First-principles data

Sr<sub>7</sub>Cu<sub>16</sub>NbO<sub>24</sub> (P1) by r2SCAN+U → E<sub>form</sub> -1.55 eV/atom
SrSn<sub>3</sub>Te<sub>4</sub> (R-3m) by r2SCAN+rVV10 → E<sub>form</sub> -0.68 eV/atom
TcAl<sub>15</sub>C<sub>8</sub> (P3m1) by DFT-r2SCAN → E<sub>form</sub> 0.05 eV/atom
AgHg<sub>2</sub>AlTe<sub>4</sub> (I-42m) by DFT-r2SCAN → E<sub>form</sub> -0.32 eV/atom
Sn<sub>4</sub>P<sub>3</sub> (R-3m) by r2SCAN+rVV10 → E<sub>form</sub> -0.05 eV/atom
Co<sub>2</sub>FeSe<sub>4</sub> (C2/m) by r2SCAN+rVV10 → E<sub>form</sub> -0.32 eV/atom
Au<sub>7</sub>Hg (Fm-3m) by r2SCAN+rVV10 → E<sub>form</sub> 0.01 eV/atom
LaGa<sub>6</sub> (P4/nbm) by r2SCAN+rVV10 → E<sub>form</sub> -0.41 eV/atom
ordered NbW<sub>0.5</sub>Mo<sub>0.5</sub> (Immm) by DFT-r2SCAN → E<sub>form</sub> -0.06 eV/atom
galenobismutite (PbBi<sub>2</sub>S<sub>4</sub>) by r2SCAN+rVV10 → E<sub>form</sub> -0.52 eV/atom
Hf<sub>16</sub>Zr<sub>16</sub>Ni (P4/mmm), spin-paired calculation by DFT-r2SCAN → E<sub>form</sub> 0.08 eV/atom
BaRh<sub>2</sub>B<sub>2</sub> (I4/mmm) by DFT-r2SCAN → E<sub>form</sub> -0.58 eV/atom
PdGa<sub>15</sub>Ge<sub>4</sub>Sb<sub>8</sub>Te<sub>4</sub> (Cm) by r2SCAN+rVV10 → E<sub>form</sub> -0.18 eV/atom
CaBiO<sub>3</sub> (R3) by DFT-r2SCAN → E<sub>form</sub> -2.01 eV/atom
TlSmW<sub>2</sub>O<sub>8</sub> (C2/c) by DFT-HSE06 → E<sub>form</sub> -2.38 eV/atom
TiS<sub>3</sub> (P2<sub>1</sub>/m) by optB86b-vdW → E<sub>form</sub> -1.09 eV/atom
NbAl (Cmmm) by DFT-r2SCAN → E<sub>form</sub> -0.35 eV/atom
FeAl<sub>8</sub>Si<sub>7</sub>O<sub>28</sub> (P1) by DFT-r2SCAN → E<sub>form</sub> -3.00 eV/atom
CeRhSi<sub>3</sub> (I4mm) by DFT-r2SCAN → E<sub>form</sub> -0.85 eV/atom
Nb2Fe3Ir (P63/mmc) by DFT-r2SCAN → E<sub>form</sub> -0.21 eV/atom
Y<sub>3</sub>Te<sub>4</sub> (Pbam) by r2SCAN+rVV10 → E<sub>form</sub> -1.66 eV/atom
Rb<sub>2</sub>Zn<sub>3</sub>F<sub>8</sub> (C2/m) by r2SCAN+rVV10 → E<sub>form</sub> -2.74 eV/atom
Sr<sub>3</sub>(AsO<sub>4</sub>)<sub>2</sub> (R-3c), spin-paired calculation by DFT-r2SCAN → E<sub>form</sub> -2.52 eV/atom [lab value: Sr3(AsO4)2 (R-3m): formation enthalpy -800.7 kcal/mol, or -2.671 eV/atom (single crystal, 298 K)]
EuTl<sub>3</sub> (P6<sub>3</sub>/mmc) by r2SCAN+rVV10 → E<sub>form</sub> -0.36 eV/atom